Simulation summary

| formula | space group | system | functional | remark | result |
|---|---|---|---|---|---|
| hydroxylated (-111) surface of monoclinic HfO2 (2.3 terminal OH/nm², 2.3 bridging OH/nm², 2.3 H2O/nm²) | - | Cl atom (bonded to Hf of the surface; accepting an H bond from O; Cl-surface Hf 2.60 Å) of reacted Si2Cl6 (split into Cl4Si2 (on O) and 2 × Cl (on Hf)), coverage = 0.76/nm2 | r²SCAN on r²SCAN+rVV10 geometries | other products may be lower | Cl Bader charge (ground state) -0.68 e; Bader charge on Cl in the core-hole state, including the charge of the hole 0.01 e; extra electrons in the adsorbate's Bader volumes with the core hole relative to the ground state (overestimate of charge transfer) 0.21 |
| W2C | P-31m | Cl trapped at a vacancy of W, Cl next to 3 W and 5 C, host C displaced off the lattice sites | r²SCAN | - | partial charge on chlorine from Bader analysis -0.65 e; volume of the Cl atom's Bader basin 14.8 Å3 |
| bare Co(0001) slab | - | Cl atom (bonded to Zr, and to 2 Co of the surface; one of 2 alike) of intact adsorbed ZrCl4, coverage = 1.19/nm2 | r²SCAN on r²SCAN+rVV10 geometries | - | Cl Bader charge (ground state) -0.63 e; Bader charge on Cl in the core-hole state, including the charge of the hole -0.07 e; extra electrons in the adsorbate's Bader volumes with the core hole relative to the ground state (overestimate of charge transfer) 0.59; spread of initial-state Cl 2p3/2 binding-energy shifts over like sites (maximum minus minimum) 0.10 eV |
| pristine In0.5Ga0.5As(110) | - | Cl atom (bonded to Hf; one of 2 alike) of intact adsorbed HfCl4, coverage = 0.69/nm2 | r²SCAN on r²SCAN+rVV10 geometries | the alloy is an ordered stand-in | Cl Bader charge (ground state) -0.63 e; Bader charge on Cl in the core-hole state, including the charge of the hole 0.04 e; extra electrons in the adsorbate's Bader volumes with the core hole relative to the ground state (overestimate of charge transfer) 0.26 |
| chlorinated rutile TiO2(110), with 2.6 terminal Cl and 2.6 bridging Cl per nm² | - | surface Cl atom (bonded to Cl and Ti; 0.2 Å above the adsorbate-free surface's top heavy atom) beside reacted F2 (split into 2 × F (on Ti)), coverage = 0.87/nm2 | r²SCAN on r²SCAN+rVV10 geometries | other products may be lower | Cl Bader charge (ground state) -0.12 e |